DFT results

| Crystal | Space group | Functional | Mean interband ε″ (800–2500 nm) |
|---|---|---|---|
| InMn$_4$Ti$_5$ | P4/mmm | DFT-r2SCAN | 36 |
| Zr5Ru4In | P4/mmm | DFT-r2SCAN | 47 |
| Ag$_2$CuPt$_5$ | I4/mmm | DFT-r2SCAN | 69 |
| Mn$_2$V$_6$Ti | C2/m | DFT-r2SCAN | 45 |
| Bi$_4$ZnLa$_2$ | P-4m2 | r²SCAN+rVV10 | 15 |
| BiGa$_2$Sr | P2$_1$/m | r²SCAN+rVV10 | 33 |
| Ti5Sb | P-62m | DFT-r2SCAN | 39 |
| BiLa$_4$Te$_7$ | P-4m2 | r²SCAN+rVV10 | 2.0 |
| TiScP | P4/nmm | DFT-r2SCAN | 26 |
| AuCo$_2$Ta$_2$ | P4/mbm | DFT-r2SCAN | 31 |
| Ga$_2$YbGe$_3$ | Cmc2$_1$ | DFT-r2SCAN | 12 |
| Ba2Mg3AuSn4 | P-4m2 | DFT-r2SCAN | 18 |
| Zn$_{11}$CuNb | C2/m | DFT-r2SCAN | 38 |
| CuPtY | P-6m2 | DFT-r2SCAN | 29 |
| Au$_4$Pd$_2$Y | I4/mmm | DFT-r2SCAN | 47 |
| BiLa$_4$NSe$_2$ | Cmcm | r²SCAN+rVV10 | 10 |
| Al$_2$InAu$_3$Pd$_3$ | P-62m | DFT-r2SCAN | 35 |
| La$_3$CO$_2$ | Immm | DFT-r2SCAN | 5.1 |
| SnCu$_2$Pa | P6$_3$/mmc | DFT-r2SCAN | 35 |
| Ir$_2$Tb$_3$Ge$_3$ | Cmcm | DFT-r2SCAN | 28 |
| InNi$_4$ | I4/m | DFT-r2SCAN | 40 |
| Pd2HfGa | P63/mmc | DFT-r2SCAN | 21 |
| SnCuLa | P6$_3$/mmc | DFT-r2SCAN | 26 |
| Rh$_3$NiLa$_2$As$_4$ | P-4m2 | DFT-r2SCAN | 31 |